Computed values

r²SCAN-D4//PBE0-D3(BJ) predicts that the gas-phase reaction WF5(NHMe) → WF5 + NHMe (remark: not checked against measurements) has a bond dissociation enthalpy, ΔH_298 of 332.5 kJ/mol.

PBE0-D3(BJ) predicts that the gas-phase reaction InCl2(NEtMe) → InCl2 + NEtMe (remark: not checked against measurements) has a bond dissociation enthalpy, ΔH_298 of 216.2 kJ/mol and a ΔS_rxn at 298 K and 1 bar of 188 J/(mol K).

ωB97M(2)//PBE0-D3(BJ) gives the gas-phase reaction BMe2(SiH3) → BMe2 + SiH3 (remark: not checked against measurements) a bond dissociation enthalpy, ΔH_298 of 353.6 kJ/mol.

ωB97M(2)//PBE0-D3(BJ) predicts that the gas-phase reaction ZrBr4 → ZrBr3 + Br (remark: not checked against measurements) has a bond dissociation enthalpy, ΔH_298 of 406.5 kJ/mol.

r²SCAN-D4//PBE0-D3(BJ) gives the gas-phase reaction RhF3 → RhF2 + F (remark: not checked against measurements) a bond dissociation enthalpy, ΔH_298 of 299.4 kJ/mol.

PBE0-D3(BJ) predicts that the gas-phase reaction InMe3(NH3) → InMe3 + NH3 (remark: this method missed its lab check) has a bond dissociation enthalpy, ΔH_298 of 59.5 kJ/mol and a ΔS_rxn at 298 K and 1 bar of 129 J/(mol K).

ωB97M(2)//PBE0-D3(BJ) gives the gas-phase reaction NbCl4(hmds) → NbCl4 + hmds (hmds: bis(trimethylsilyl)amido) (remark: not checked against measurements) a bond dissociation enthalpy, ΔH_298 of 322.8 kJ/mol.

ωB97M-V//PBE0-D3(BJ) gives the gas-phase reaction Ga(guan) → Ga + guan (guan: N,N'-diisopropyl-2-dimethylamidoguanidinato) (remark: not checked against measurements; unsure, as CCSD(T) disagrees) a bond dissociation enthalpy, ΔH_298 of 357.8 kJ/mol, a free energy change ΔG for the reaction at 298 K, 1 bar of 316 kJ/mol, a free energy change ΔG for the reaction at 500 K, 1 bar of 287 kJ/mol and a free energy change ΔG for the reaction at 700 K, 1 bar of 257 kJ/mol.

ωB97M-V//PBE0-D3(BJ) in PySCF gives the gas-phase reaction Sn(NMe2)2 → Sn(NMe2) + NMe2 (remark: not checked against measurements) a bond dissociation enthalpy, ΔH_298 of 245.7 kJ/mol.

PBE0-D3(BJ) gives the gas-phase reaction AsH2(CF3) → AsH2 + CF3 a bond dissociation enthalpy, ΔH_298 of 253.8 kJ/mol and a ΔS_rxn at 298 K and 1 bar of 163 J/(mol K).

r²SCAN-D4//PBE0-D3(BJ) gives the gas-phase reaction SnMe3(NMe2) → SnMe2(NMe2) + Me a bond dissociation enthalpy, ΔH_298 of 240.7 kJ/mol.

CCSD(T)//PBE0-D3(BJ) gives the gas-phase reaction TaO(OEt)3 → TaO(OEt)2 + OEt (remark: not checked against measurements) a bond dissociation enthalpy, ΔH_298 of 485.3 kJ/mol.

r²SCAN-D4//PBE0-D3(BJ) predicts that the gas-phase reaction VOCl3 → VOCl2 + Cl has a bond dissociation enthalpy, ΔH_298 of 357.8 kJ/mol.

r²SCAN-D4//PBE0-D3(BJ) predicts that the gas-phase reaction CH3F → CH3 + F has a bond dissociation enthalpy, ΔH_298 of 441.7 kJ/mol.

r²SCAN-D4//PBE0-D3(BJ) gives the gas-phase reaction Mn(C5Me5)2 → Mn(C5Me5) + C5Me5 (remark: not checked against measurements; the functionals disagree widely) a bond dissociation enthalpy, ΔH_298 of 309.0 kJ/mol.

r²SCAN-D4//PBE0-D3(BJ) predicts that the gas-phase reaction Ta(NMe2)3 → Ta(NMe2)2 + NMe2 (remark: not checked against measurements) has a bond dissociation enthalpy, ΔH_298 of 340.5 kJ/mol.

ωB97M(2)//PBE0-D3(BJ) gives the gas-phase reaction SiF(OH)3 → SiF(OH)2 + OH (remark: not checked against measurements) a bond dissociation enthalpy, ΔH_298 of 575.5 kJ/mol.

PBE0-D3(BJ) gives the gas-phase reaction YI2 → YI + I (remark: not checked against measurements) a bond dissociation enthalpy, ΔH_298 of 358.0 kJ/mol and a ΔS_rxn at 298 K and 1 bar of 99 J/(mol K).

CCSD(T)//PBE0-D3(BJ) predicts that the gas-phase reaction TiCl2(NH2)2 → TiCl(NH2)2 + Cl has a bond dissociation enthalpy, ΔH_298 of 414.5 kJ/mol.

r²SCAN-D4//PBE0-D3(BJ) predicts that the gas-phase reaction As(SH)3 → As(SH)2 + SH (remark: not checked against measurements) has a bond dissociation enthalpy, ΔH_298 of 233.2 kJ/mol.

ωB97M-V//PBE0-D3(BJ) predicts that the gas-phase reaction SnMe2(NH2)2 → SnMe2(NH2) + NH2 (remark: not checked against measurements) has a bond dissociation enthalpy, ΔH_298 of 316.5 kJ/mol, a free energy change ΔG for the reaction at 298 K, 1 bar of 269 kJ/mol, a free energy change ΔG for the reaction at 500 K, 1 bar of 235 kJ/mol and a free energy change ΔG for the reaction at 700 K, 1 bar of 203 kJ/mol.

PBE0-D3(BJ) predicts that the gas-phase reaction Te(NEtMe)2 → Te(NEtMe) + NEtMe (remark: not checked against measurements) has a bond dissociation enthalpy, ΔH_298 of 162.8 kJ/mol and a ΔS_rxn at 298 K and 1 bar of 212 J/(mol K).

ωB97M(2)//PBE0-D3(BJ) gives the gas-phase reaction InBr3(py) → InBr3 + pyridine (py: pyridine) (remark: this method missed its lab check) a bond dissociation enthalpy, ΔH_298 of 132.0 kJ/mol.

CCSD(T)//PBE0-D3(BJ) predicts that the gas-phase reaction Mo(OH)4 → Mo(OH)3 + OH (remark: not checked against measurements) has a bond dissociation enthalpy, ΔH_298 of 345.9 kJ/mol.

ωB97M-V//PBE0-D3(BJ) gives the gas-phase reaction BCl(NMe2)2 → BCl(NMe2) + NMe2 (remark: not checked against measurements) a bond dissociation enthalpy, ΔH_298 of 472.3 kJ/mol, a free energy change ΔG for the reaction at 298 K, 1 bar of 412 kJ/mol, a free energy change ΔG for the reaction at 500 K, 1 bar of 371 kJ/mol and a free energy change ΔG for the reaction at 700 K, 1 bar of 331 kJ/mol.

CCSD(T)//PBE0-D3(BJ) predicts that the gas-phase reaction SiF3(NHiPr) → SiF3 + NHiPr (remark: not checked against measurements) has a bond dissociation enthalpy, ΔH_298 of 476.6 kJ/mol.

r²SCAN-D4//PBE0-D3(BJ) gives the gas-phase reaction ZrCp2H2 → ZrCp2H + H (remark: not checked against measurements) a bond dissociation enthalpy, ΔH_298 of 281.4 kJ/mol.

PBE0-D3(BJ) gives the gas-phase reaction GaF2Cl → GaF2 + Cl (remark: not checked against measurements) a bond dissociation enthalpy, ΔH_298 of 395.3 kJ/mol and a ΔS_rxn at 298 K and 1 bar of 132 J/(mol K).

ωB97M(2)//PBE0-D3(BJ) predicts that the gas-phase reaction WF6(NMe3) → WF6 + NMe3 (remark: this method missed its lab check) has a bond dissociation enthalpy, ΔH_298 of 50.4 kJ/mol.

CCSD(T)//PBE0-D3(BJ) gives the gas-phase reaction TaF5(OH2) → TaF5 + H2O (remark: not checked against measurements) a bond dissociation enthalpy, ΔH_298 of 89.8 kJ/mol.

ωB97M(2)//PBE0-D3(BJ) predicts that the gas-phase reaction ZnH(OMe) → Zn(OMe) + H has a bond dissociation enthalpy, ΔH_298 of 340.1 kJ/mol.

CCSD(T)//PBE0-D3(BJ) predicts that the gas-phase reaction SiH2(NCMe) → SiH2 + MeCN (NCMe: acetonitrile) (remark: not checked against measurements) has a bond dissociation enthalpy, ΔH_298 of 78.8 kJ/mol.